DFT results

formula, symmetry, functional, remark, magnetization M [μ_B/atom]
Tm3O4F, #12, r²SCAN, 4f moments left out, 0.00
ZnCo2O4, Fd-3m, r²SCAN, -, 0.00
Cu9Zn2Si2, I-43m, r²SCAN, -, 0.00
InTiNb2O6, P63/mcm, r²SCAN, -, 0.00
PSe, #14, r2SCAN+rVV10, -, 0.00
ScRh2In, I4/mmm, r²SCAN, -, 0.00
magnesium telluromolybdate, #18, r2SCAN+rVV10, -, 0.00
RbFe3Te3, P21/m, r²SCAN, -, 1.07
Cu2(NH3)4SO4, I-4, r2SCAN+U, -, 0.00
nickel germanide, #191, r²SCAN, -, 0.00
antimony pentaselenide, #40, r2SCAN+rVV10, -, 0.00
Al4Zr2Ho3, #193, r²SCAN, 4f moments left out, 0.33
AlCo2Cu3O6, #164, r2SCAN+U, -, 0.00
Tl3InSb2Te2Se4, C2/m, r²SCAN, -, 0.00
Sr3Ti2Ge(BO3)6, P-1, r²SCAN, -, 0.00
Al11O15N, P1, HSE, -, 0.00
orthorhombic calcium titanate, -, r²SCAN, -, 0.00
PbIn3Ni4Zr4Li3, #160, HSE, -, 0.00
AlGaTm, #187, r²SCAN, 4f moments left out, 0.00
CuCsO, #64, r2SCAN+U, -, 0.00
In2La5Ca, #139, r²SCAN, the magnetic order is undecided, 0.00
InRbCsSb2, #63, r2SCAN+rVV10, -, 0.00
ZnLaSi, #187, r²SCAN, -, 0.00
CuTlO2, #166, r2SCAN+U, -, 0.00